DFT results

Task: estimate the one-shot HSE06 on r2SCAN+rVV10 orbitals and geometries result for a slab model of the tetragonal HfO2 (001) surface (P42/nmc, free-standing, 6 cation layers) (1 O removed from each face of the 25 Å² slab cell with 2 Cl added for each one, indexed using cell edges of 3.6, 3.6 and 5.2 Å) (remark: not checked against measurements; the film left that phase as it relaxed, and what it became depends on the search; the k-mesh can miss a band edge).
Answer: ionisation energy (face with the higher vacuum level) 9.04 eV, ionisation energy (face with the lower vacuum level) 7.92 eV, electron affinity (face with the higher vacuum level) 4.55 eV, electron affinity (face with the lower vacuum level) 3.43 eV and calculated band gap (counting any surface states) 4.48 eV

Q: What does one-shot HSE06 on r2SCAN+rVV10 orbitals and geometries give for a free-standing (010) film of 6 cation layers cut from polar orthorhombic (Pca21) ZrO2 (polar axis c, with 1 × (3 O replaced by 2 N) on each face per 27 Å² cell) (remark: not checked against measurements; the k-mesh can miss a band edge)?
A: The ionisation energy (mean of both faces) is 5.83 eV, the electron affinity (mean of both faces) is 2.33 eV and the calculated band gap (counting any surface states) is 3.50 eV.

Q: What does HSE06 on r2SCAN+rVV10 geometries give for a free-standing (201) slab of antipolar orthorhombic (Pbca) Hf0.5Zr0.5O2 with 3 cation layers (indexing cell: 10.0 × 5.2 × 5.1 Å, cation order: alternating Hf/Zr planes, adsorbates: none) (remark: not checked against measurements; the film left that phase as it relaxed, and what it became depends on the search; the k-mesh can miss a band edge)?
A: The ionisation energy (face with the higher vacuum level) is 7.58 eV, the ionisation energy (face with the lower vacuum level) is 7.55 eV, the electron affinity (face with the higher vacuum level) is 2.23 eV, the electron affinity (face with the lower vacuum level) is 2.20 eV and the calculated band gap (counting any surface states) is 5.35 eV.